Compound & Symmetry & Case & Functional & Relative change in volume ΔV/V$_{0}$ [%] \\
\hline
trigonal SnHfS$_{2}$Se$_{2}$ & P3m1 & at 1 GPa & PBE+D3(BJ) & -2.873 \\